{"compound": "monolayer GaS on a polar monolayer of α-In2Se3", "system": "2×2 on √3×√3 cells, rotated by 30°, the polar layer strained to fit, as the polar layer's dipole switches from away from GaS to toward it", "method": "HSE06 on r²SCAN+rVV10 geometries", "remark": "not checked against measurements", "shift of the GaS conduction band minimum relative to that of the polar layer [eV]": -1.289, "change in the average electrostatic potential at the GaS atoms relative to that at the polar-layer atoms [V]": 1.300}
{"compound": "GaSe-type AlS monolayer on a polar α-In2Se3 monolayer", "system": "2×2 on √3×√3 cells, rotated by 30°, the polar layer strained to fit, as the polar layer's dipole switches from away from GaSe-type AlS to toward it", "method": "rev-vdW-DF2 with spin-orbit coupling", "remark": "not checked against measurements", "change in the conduction band offset (GaSe-type AlS's edge minus the polar layer's) [eV]": -1.033, "change in the mean electrostatic potential at GaSe-type AlS's atoms relative to the polar layer's [V]": 1.056}
{"compound": "2D heterojunction of monolayer HfS2 and polar α-In2Se3-structured monolayer Ga2S3", "system": "1×1 on 1×1 unit cells, polar layer strained to match, value with its dipole toward HfS2 minus value with it pointing away", "method": "HSE06 on r²SCAN+rVV10 geometries", "remark": "not checked against measurements", "shift of the HfS2 conduction band minimum relative to that of the polar layer [eV]": -1.653, "change in the average electrostatic potential at the HfS2 atoms relative to that at the polar-layer atoms [V]": 1.604}